{"compound": "bare Pt(111)", "system": "reaction NMe2* → NMe* + CH3* (ligand's decomposition on a metal; following HNMe2 → NMe2* + H), 1.07 nm² cell", "method": "r2SCAN+rVV10", "remark": "its electronic state is in doubt; the initial surface has a lower form", "ZPE contribution to the reaction energy ΔE [eV]": -0.01}